In₅Bi in Cmmm / DFT (r2SCAN) / bare intraband plasma frequency ħω_p 7.11 eV / lowest bare plasma energy over all polarisations 6.82 eV / lowest plasmon energy 11.13 eV / negative of the ratio of the real to the imaginary part of the permittivity at 633 nm 1.3 / solar absorptance at zero transmittance 15 % / luminous transmittance of a 10 nm thick film 13 %
ZrMnSi in P6̄2m / DFT (r2SCAN) / bare intraband plasma frequency ħω_p 2.14 eV / lowest bare plasma energy over all polarisations 1.61 eV / lowest plasmon energy 17.89 eV / solar absorptance at zero transmittance 47 % / luminous transmittance of a 10 nm thick film 24 % / spectral width of the indefinite-permittivity range 0.00 eV
Ba3Pt7In2 in R-3m / DFT (r2SCAN) / bare intraband plasma frequency ħω_p 3.36 eV / lowest bare plasma energy over all polarisations 2.70 eV / lowest plasmon energy 10.82 eV / negative of the ratio of the real to the imaginary part of the permittivity at 633 nm 0.10 / solar absorptance at zero transmittance 42 % / luminous transmittance of a 10 nm thick film 26 %
Sc₃Rh₂Ge₃ in Cmcm / DFT (r2SCAN) / bare intraband plasma frequency ħω_p 2.42 eV / lowest bare plasma energy over all polarisations 1.93 eV / lowest plasmon energy 17.25 eV / solar absorptance at zero transmittance 49 % / luminous transmittance of a 10 nm thick film 29 % / spectral width of the indefinite-permittivity range 0.00 eV